First-principles data

hydroxylated (111) surface of bixbyite-type In2O3, bearing 3.4 bridging OH groups per square nanometre, reaction O-H* + HfCl4 → O-HfCl3* + HCl (first ligand exchange), 1.78 nm² cell by rev-vdW-DF2//r2SCAN+rVV10 (remark: r2SCAN+rVV10 missed its lab check on barriers; the saddle may be that of another motion) -> transition-state energy relative to the adsorbed state 1.25 eV, relative energy of the transition state (zero = separated reactants) -0.86 eV
bare a-HfO2, reaction HfCl4 → HfCl3* + Cl* (dissociative adsorption), 1.19 nm² cell by rev-vdW-DF2//r2SCAN+rVV10 (remark: r2SCAN+rVV10 missed its lab check on barriers; a lower path may exist; one patch of a glass that a learned potential made) -> transition-state energy above the adsorbed reactants 0.48 eV, transition state energy ETS referenced to the non-interacting reactants -1.90 eV, reverse activation barrier Ea,r 0.30 eV
clean (100) surface of TiN, reaction [C5H4N]* + Ru(chd)(CO)3 → [C5H4N]Ru(chd)(CO)2* + CO (Ru(chd)(CO)3 = tricarbonyl(1,3-cyclohexadiene)ruthenium) at a full inhibitor layer of pyridine (bound by pyridine → C5H4N* + ½ H2; 4.5 per nm²), 1.78 nm² cell by optB88-vdW//r2SCAN+rVV10 (remark: not checked against measurements; from a constrained structure, not a true saddle; its electronic state is in doubt) -> ΔE‡ (from the adsorbed state) 6.49 eV
AlN(0001), with NH2 on three in four of the top Al atoms and NH3 on the rest, reaction MoO2Br2 → MoO2Br2* (in which the surface's N-H bond parts), 1.00 nm² cell by HSE06-D3(BJ)//r2SCAN+rVV10 (remark: r2SCAN+rVV10 missed its lab check on barriers; includes a surface proton's move; the polar slab has an unscreened field) -> ΔE‡ (from the adsorbed state) 0.97 eV
Si0.5Ge0.5(100)-(2×1), with one H on each dimer atom, etch step (*Ge)(*GeH)(*Si)Si(OH) + H2O(g) + H2O(g) → (*Ge)(*GeH)Si(OH)2 + *SiH + H2O(g) (H2O breaking the Si-Si back bond, with a second H2O as the proton's relay), at the Si that starts bonded to O at 1.66, Si at 2.36, Ge at 2.41 and Ge at 2.47 Å, whose 2.36 Å bond breaks, 1.22 nm² cell by RPBE//r2SCAN+rVV10 (remark: r2SCAN+rVV10 missed its lab check on barriers; one random arrangement of the alloy) -> intrinsic activation barrier (referenced to the adsorbed reactants) 1.74 eV, transition state energy ETS referenced to the free reactants 1.54 eV, reverse barrier from the adsorbed products 1.45 eV
clean (0001) facet of Ru, reaction [C4H10O3P]H* + MoO2Cl2 → [C4H10O3P]MoOCl2(OH)* at a full inhibitor layer of butylphosphonic acid (bound by BuPO3H2 → PC4H10O3* + ½ H2; 5.7 per nm²), 1.57 nm² cell by rev-vdW-DF2//r2SCAN+rVV10 (remark: not checked against measurements; an inhibitor lifts off the surface, over an unknown barrier; an unconfirmed saddle; its electronic state is in doubt; the adsorbed precursor is ionized, so this holds only at about one per cell; the reference layer relaxed to a lower form) -> ΔE‡ (from the adsorbed state) 1.20 eV
H/Si(110) at a coverage of one H on every top-layer Si atom, etch step (*Si)(*SiH)2SiH + HF(g) + H2O(g) → (*Si)(*SiH)SiHF + *SiH2 + H2O(g) (HF breaking the Si-Si chain bond, with H2O as the proton's relay), 1.25 nm² cell by HSE06-D3(BJ)//r2SCAN+rVV10 (remark: r2SCAN+rVV10 missed its lab check on barriers; a lower path may exist) -> intrinsic activation barrier (referenced to the adsorbed reactants) 2.22 eV, transition state energy ETS referenced to the free reactants 1.57 eV, reverse barrier from the adsorbed products 1.82 eV
amorphous SiO2 with a methylated surface, used as a model of SiOCH, having 2.8 Si-CH3 and 1.4 OH per square nanometer, reaction OH* + toluidine → C7H8N* + H2O (toluidine = p-toluidine), 1.45 nm² cell by optB88-vdW//r2SCAN+rVV10 (remark: r2SCAN+rVV10 missed its lab check on barriers; one patch of a glass that a learned potential made; the slab may have a lower form) -> ΔE‡ (from the adsorbed state) 2.00 eV, ΔETS (vs. separated reactants) 0.73 eV
(0001) face of β-Si3N4 bearing 6.0 NH2 and 6.0 NH per 100 Å², reaction N-SiH2(NEt2)* + NH2 → N-SiH(NEt2)* + NH3 (hydrogen abstraction by a radical; following N-H* + SiH2(NEt2)2 → N-SiH2(NEt2)* + HNEt2; the grafted Si is bonded to one NH of the surface), 1.50 nm² cell by HSE06-D3(BJ)//r2SCAN+rVV10 with a ωB97M-V cluster correction (remark: not checked against measurements) -> transition-state energy above the adsorbed reactants 0.16 eV, transition state energy ETS referenced to the non-interacting reactants -0.07 eV, reverse barrier from the adsorbed products 1.00 eV, effective activation barrier E_eff (maximum height of any state above any preceding state, desorption included) 0.29 eV
clean Si(001)-2×1, strained by −3.0% in its plane, reaction Te (adatom) + Si (top layer) → Te (top layer) + Si (adatom) (an adatom's exchange into the top layer), 2.22 nm² cell by HSE06-D3(BJ)//r2SCAN+rVV10 (remark: not checked against measurements) -> ΔE‡ 1.78 eV, reverse activation barrier Ea(rev) 0.80 eV
amorphous Al2O3 surface bearing 7.2 OH groups per nm², reaction Mo(C6H6)2 → Mo(C6H6)* + C6H6 at a full inhibitor layer of acetylacetone (enol) (bound by Hacac + OH* → C5H7O2* + H2O; 3.6 per nm²), 1.11 nm² cell by r2SCAN+rVV10 (remark: not checked against measurements; a higher saddle may lie on the way; from a constrained structure, not a true saddle; one patch of a glass that a learned potential made; the slab has a lower form) -> ΔE‡ (from the adsorbed state) 4.73 eV
clean Si0.75Ge0.25(001)-2×1, strained to the lattice of Si (−1.0%), reaction PH3(g) → PH2* + H* (dissociative adsorption) at the two atoms of one dimer (bare Ge and bare Ge), 2.36 nm² cell by HSE06-D3(BJ)//r2SCAN+rVV10 (remark: r2SCAN+rVV10 missed its lab check on barriers; one random arrangement of the alloy; the adsorbed state is at another site) -> transition-state energy relative to the adsorbed state 1.24 eV
clean (110) facet of W, reaction HfCp(NMe2)3 → Hf(C5H5)(NMe2)2* + NMe2* (HfCp(NMe2)3 = (cyclopentadienyl)tris(dimethylamido)hafnium) at a full inhibitor layer of ethanol (bound by EtOH → C2H5O* + ½ H2; 6.7 per nm²), less one molecule per cell,, 1.48 nm² cell by rev-vdW-DF2//r2SCAN+rVV10 (remark: not checked against measurements; a higher saddle may lie on the way; an unconfirmed saddle; its electronic state is in doubt; the reference layer relaxed to a lower form) -> ΔE‡ (from the adsorbed state) 3.56 eV
unpassivated Mo(110) surface, reaction SiH3(NiPr2) → SiH3* + NiPr2* (dissociative adsorption), 1.12 nm² cell by RPBE//r2SCAN+rVV10 (remark: r2SCAN+rVV10 missed its lab check on barriers; a lower path may exist) -> transition-state energy relative to the adsorbed state 0.43 eV, relative energy of the transition state (zero = separated reactants) -0.46 eV, reverse activation barrier Ea(rev) 0.44 eV
hydroxylated monoclinic ZrO2(-111) with 4.5 bridging OH nm⁻², reaction C3H9Si* + H2 → C3H10Si + H* at a full inhibitor layer of (dimethylamino)trimethylsilane (bound by SiMe3(NMe2) + H* → SiC3H9* + C2H7N; 3.0 per nm²), 1.33 nm² cell by ωB97M-V//r2SCAN+rVV10 (remark: r2SCAN+rVV10 missed its lab check on layers' densities and losses) -> ΔE‡ (from the adsorbed state) 2.18 eV, ΔETS (vs. separated reactants) 2.14 eV, adsorbed-product state energy with respect to the isolated reactants 0.92 eV, reaction energy between isolated reactants and isolated products 1.68 eV, E_des of the gaseous product 0.76 eV
a-InGaZnO4 surface, OH coverage 6.9 nm⁻², etch step *In + *OH + HF(g) + HF(g) → *In-F + HF(g) + H2O(g) (HF turning OH into H2O, with a second HF as the proton's relay, with its F going to In), 1.16 nm² cell by ωB97M-V//r2SCAN+rVV10 (remark: not checked against measurements; a higher saddle may lie on the way; one patch of a glass that a learned potential made; the saddle covers only a later part of the step; the surface is metastable, as it has a lower form) -> energy barrier from the start of the reaction path 0.05 eV, apparent activation barrier relative to the separated reactants -1.57 eV, max_(i<j) (Ej − Ei) along the reaction path, including desorption 1.25 eV
amorphous TiO2 with 4.1 OH per nm², reaction HfCp2Me2 → Hf(C5H5)2Me* + Me* (HfCp2Me2 = bis(cyclopentadienyl)dimethylhafnium), 1.46 nm² cell by rev-vdW-DF2//r2SCAN+rVV10 (remark: r2SCAN+rVV10 missed its lab check on barriers; a lower path may exist; one patch of a glass that a learned potential made) -> ΔE‡ (from the adsorbed state) 0.53 eV, ΔETS (vs. separated reactants) -0.37 eV
hydroxylated wurtzite ZnO(0001) surface with a bridging OH density of 5.6 nm⁻², reaction O-ZnEt* + N2O → O-Zn(OEt)* + N2 (oxidant's insertion; following O-H* + ZnEt2 → O-ZnEt* + C2H6; the grafted Zn is bonded to one O and one OH of the surface), 1.08 nm² cell by rev-vdW-DF2//r2SCAN+rVV10 (remark: not checked against measurements; a structure isn't fully relaxed; the polar slab has an unscreened field) -> transition-state energy relative to the adsorbed state 1.47 eV, relative energy of the transition state (zero = separated reactants) 1.25 eV, reverse barrier from the adsorbed products 3.88 eV, ΔE‡_overall, largest rise from any state to a subsequent one, desorption step included 1.47 eV
otherwise H-passivated 4H-SiC(000-1) surface with bilayer-high steps, reaction PH3(g) → PH2* + H* (dissociative adsorption; PH2 goes to the Si atom and H to the C atom) at an atom of a step's edge and the lower terrace's nearest (bare Si and bare C), 2.62 nm² cell by rev-vdW-DF2//r2SCAN+rVV10 (remark: r2SCAN+rVV10 missed its lab check on barriers) -> transition-state energy relative to the adsorbed state 0.20 eV, relative energy of the transition state (zero = separated reactants) -1.14 eV, reverse activation barrier Ea(rev) 2.42 eV
β-ZrF4(100), ligand transfer F* + SiHCl(CH3)2 → Cl* + SiHF(CH3)2, which hands Cl to a top Zr atom (originally bonded to 6 F), 1.54 nm² cell by rev-vdW-DF2//r2SCAN+rVV10 (remark: r2SCAN+rVV10 missed its lab check on barriers) -> ΔE‡ relative to the adsorbed state 0.82 eV, apparent activation barrier relative to the separated reactants 0.10 eV, reverse barrier from the adsorbed products 0.79 eV, max_(i<j) (Ej − Ei) along the reaction path, including desorption 0.82 eV
BPSG with an atomic ratio B:P:Si = 3:2:14 (modeled as Si28B6P4O75), reaction P=O + NH3 → P(NH2)-OH of one molecule with one P=O bond, at one 1.45 Å bond picked as typical, with the attacked P bonded to O at 1.45, O at 1.57, O at 1.57 and O at 1.60 Å, and the double bond's O to 1 P by rev-vdW-DF2 on r2SCAN+rVV10 geometries (remark: barely checked against measurements; the glass is a bond-switching model; other bonds change too; probably about 0.2 eV too low, to judge by coupled cluster on molecules; includes the molecule's move from another atom, where it may react more easily) -> activation energy relative to the molecule's lowest-energy state next to the bond 1.10 eV
(001)-oriented tetragonal SrTiO3 with a clean TiO2-terminated surface, etch step *TiF2 + HF(g) → *TiF2-F + H (on 1 O) (HF splitting its H-F bond; once the site has reacted with 2 HF), 1.21 nm² cell by RPBE//r2SCAN+rVV10 (remark: not checked against measurements; a barrierless path may exist; a lower path may exist; the reference surface relaxed to a lower form) -> forward barrier measured from an intermediate 0.31 eV, apparent activation barrier relative to the separated reactants 0.02 eV
unmodified α-MoO3(010) surface, ligand transfer O* + NbF5 → O-NbF4* + F*, which hands F to a top Mo atom (originally bonded to 6 O), 1.29 nm² cell by HSE06-D3(BJ)//r2SCAN+rVV10 (remark: not checked against measurements; a higher saddle may lie on the way; a lower path may exist; the slab may be too thin) -> ΔE‡ relative to the adsorbed state 1.19 eV, apparent activation barrier relative to the separated reactants 0.58 eV, barrier height for the reverse reaction 0.34 eV, overall barrier (largest rise from any state to a later one) 1.19 eV
hydrogen-terminated Ge(111) surface, reaction SnCl4(g) + H* → SnCl3* + HCl(g) (exchange with a surface group; the two bonds swap partners) at a surface Ge atom, 1.25 nm² cell by RPBE//r2SCAN+rVV10 (remark: not checked against measurements; a lower path may exist) -> transition-state energy relative to the adsorbed state 1.75 eV, relative energy of the transition state (zero = separated reactants) 1.97 eV, reverse barrier from the adsorbed products 1.97 eV, ΔE‡_overall, largest rise from any state to a subsequent one, desorption step included 1.97 eV